Computed values

At the MACE-MPA-0 (machine-learned potential) level, the strontium hafnium niobium oxide Sr2HfNbO6 (space group P4/mmm, #123) shows a ΔEf of -3.19 eV/atom.

At the GGA-PBEsol level, SiC (space group P63/mmc) (remark: doubtful: it includes the strain energy of another functional's geometry) shows a ΔEf of 0.44 eV/atom. As measured, SiC (phase not stated) has a formation enthalpy of -65 kJ/mol, or -0.337 eV/atom (298 K).

According to PBE+U, the vanadium tungsten oxide V2WO8 (space group Cm, #8) has a ΔEf of -2.24 eV/atom.

At the SevenNet-0 (machine-learned potential) level, the indium scandium aluminum oxide In2ScAlO4 (space group P-3m1, #164) shows a ΔEf of -2.23 eV/atom.

According to GGA-PBE, VCo2Ge (space group Fm-3m) has a ΔEf of -0.24 eV/atom.

At the optB88-vdW level, Fe3Co2Mn (space group P4/mmm) (remark: doubtful: it includes the strain energy of another functional's geometry) shows a ΔEf of 0.03 eV/atom.

At the MACE-MPA-0 (machine-learned potential) level, the sodium copper oxide NaCuO (space group P4/mmm, #123) shows a ΔEf of -0.96 eV/atom.

According to GGA-PBE, orthorhombic LaYO3 (space group Pnma) (started as Pnma) has a ΔEf of -3.51 eV/atom.